Calculated properties

compound, case, functional, remark, result
"C substituting for Si at the coincidence CoSi2–w-AlN interface (Si-terminated CoSi2(111), N-terminated AlN(000-1))", "1 solute per 1.10 nm², 9:13 surface unit cell match, twist angle 13.9°, AlN strain 0.7% and 0.7%", RPBE, "not checked against measurements; an idealized interface, with no sites tried inside the AlN; may depend strongly on the coverage", segregation energy from a substitutional site in bulk CoSi2 (negative if bound) (most stable site) -1.00 eV
substitution of Si by Sn at the coincidence interface formed by the Si-terminated (111) surface of CoSi2 and the (0001) surface of β-Si3N4, "solute occupying the most open Si site, one per 0.49 nm², surface cells matched 4:1, rotated by 0°, Si3N4 strained -1.2% and -1.2%", DFT (r2SCAN), "not checked against measurements; an idealized interface, with no sites tried inside the Si3N4; depends on the coverage, as the cell is narrow", segregation energy from a substitutional site in bulk CoSi2 (negative if bound) -0.12 eV